First-principles data

- LaRh3B2 [P6/mmm], neutral B vacancy, 36-atom cell: r²SCAN average outward displacement of the defect's nearest neighbors 0.124 Å, greatest distance moved by any host atom 0.149 Å
- InScO₃ [P6₃/mmc], neutral vacancy on the scandium sublattice, simulation box of 30 atoms: GGA-PBEsol average outward displacement of the defect's nearest neighbors 0.048 Å, greatest distance moved by any host atom 0.096 Å
- ordered Hf₀.₅Zr₀.₅ [P6̄m2], neutral vacancy on the zirconium sublattice, simulation box of 36 atoms: GGA-PBE average outward displacement of the defect's nearest neighbors -0.020 Å, greatest distance moved by any host atom 0.042 Å
- PdCo₂ [Immm], neutral vacancy on the palladium sublattice, simulation box of 27 atoms: GGA-PBEsol average outward displacement of the defect's nearest neighbors -0.065 Å, greatest distance moved by any host atom 0.259 Å
- 2H-TaS₂, neutral vacancy on the sulfur sublattice, simulation box of 24 atoms: PBE+D3(BJ) average outward displacement of the defect's nearest neighbors 0.173 Å, greatest distance moved by any host atom 0.415 Å
- Co₆MoTi [P6̄m2], neutral antisite titanium on the cobalt sublattice (site 2 of 2), simulation box of 24 atoms: GGA-PBE average outward displacement of the defect's nearest neighbors 0.048 Å, greatest distance moved by any host atom 0.139 Å
- CaCsH₃ [R3̄m], neutral vacancy on the calcium sublattice, -1% biaxial epitaxial strain on (111) (ordered-phase indexing), 45-atom simulation cell: LDA average outward displacement of the defect's nearest neighbors 0.122 Å, greatest distance moved by any host atom 0.166 Å
- AlGaO₃ [R3c], neutral vacancy on the oxygen sublattice, simulation box of 40 atoms: GGA-PBEsol average outward displacement of the defect's nearest neighbors -0.066 Å, greatest distance moved by any host atom 0.491 Å
- hexagonal WN [P6̄m2], neutral vacancy on the nitrogen sublattice, simulation box of 36 atoms: GGA-PBE average outward displacement of the defect's nearest neighbors -0.031 Å, greatest distance moved by any host atom 0.068 Å
- ordered Ge₀.₂₅Si₀.₇₅ [P3m1], neutral vacancy on the silicon sublattice (site 4 of 9), simulation box of 48 atoms: GGA-PBEsol average outward displacement of the defect's nearest neighbors -0.570 Å, greatest distance moved by any host atom 1.989 Å
- ordered In₀.₂₅Al₀.₇₅Sb [Pmm2], neutral antisite indium on the aluminum sublattice (site 2 of 2), simulation box of 32 atoms: GGA-PBE average outward displacement of the defect's nearest neighbors 0.127 Å, greatest distance moved by any host atom 0.128 Å
- ordered W₀.₅Mo₀.₅Te₂ [P6̄m2], neutral antisite tungsten on the molybdenum sublattice, simulation box of 24 atoms: rev-vdW-DF2 average outward displacement of the defect's nearest neighbors 0.003 Å, greatest distance moved by any host atom 0.004 Å
- Mn₂ZnSe₄ [I4₁/amd], neutral vacancy on the zinc sublattice, simulation box of 28 atoms: GGA-PBE average outward displacement of the defect's nearest neighbors -0.002 Å, greatest distance moved by any host atom 0.086 Å
- ordered In₀.₅Ga₀.₅Se [P6̄m2], neutral vacancy on the indium sublattice, simulation box of 32 atoms: PBE+D3(BJ) average outward displacement of the defect's nearest neighbors -0.776 Å, greatest distance moved by any host atom 1.340 Å
- AgHF₂ [R3̄m], neutral vacancy on the fluorine sublattice, simulation box of 52 atoms: GGA-PBE average outward displacement of the defect's nearest neighbors -0.055 Å, greatest distance moved by any host atom 0.682 Å
- Zn₅MgO₆ [P3m1], neutral vacancy on the oxygen sublattice (site 1 of 6), simulation box of 36 atoms: GGA-PBE average outward displacement of the defect's nearest neighbors -0.197 Å, greatest distance moved by any host atom 0.279 Å
- ordered Mg₀.₄Zn₀.₆O [Imm2], neutral vacancy on the oxygen sublattice (site 2 of 3), simulation box of 30 atoms: GGA-PBEsol average outward displacement of the defect's nearest neighbors -0.102 Å, greatest distance moved by any host atom 0.257 Å
- Hf2InC MAX phase [P63/mmc], neutral In vacancy, 32-atom cell: r²SCAN average outward displacement of the defect's nearest neighbors -0.003 Å, greatest distance moved by any host atom 0.029 Å
- ordered W₀.₂₅Mo₀.₇₅S₁.₅Se₀.₅ [Cm], neutral vacancy on the sulfur sublattice (site 3 of 6), simulation box of 24 atoms: PBE+D3(BJ) average outward displacement of the defect's nearest neighbors -0.026 Å, greatest distance moved by any host atom 0.035 Å
- ordered Cd₀.₈Hg₀.₂S [Cm], neutral vacancy on the sulfur sublattice (site 1 of 5), simulation box of 30 atoms: GGA-PBE average outward displacement of the defect's nearest neighbors -0.256 Å, greatest distance moved by any host atom 0.590 Å
- ordered Ge₂.₅Si₀.₅N₄ [R3̄m], neutral vacancy on the nitrogen sublattice (next to 3 Ge and 1 Si), simulation box of 28 atoms: GGA-PBEsol average outward displacement of the defect's nearest neighbors -0.004 Å, greatest distance moved by any host atom 0.159 Å
- BiSb₃Se₃Te₃ [Cm], neutral antisite antimony on the selenium sublattice (next to 3 Sb), simulation box of 30 atoms: PBE+D3(BJ) average outward displacement of the defect's nearest neighbors -0.009 Å, greatest distance moved by any host atom 0.081 Å
- ordered InAs₀.₅Sb₀.₅ [R3̄m], neutral antisite arsenic on the antimony sublattice, simulation box of 28 atoms: GGA-PBE average outward displacement of the defect's nearest neighbors -0.153 Å, greatest distance moved by any host atom 0.156 Å
- ZrSiC₂ [P3m1], neutral vacancy on the zirconium sublattice (site 2 of 3), simulation box of 36 atoms: GGA-PBE average outward displacement of the defect's nearest neighbors 0.103 Å, greatest distance moved by any host atom 0.224 Å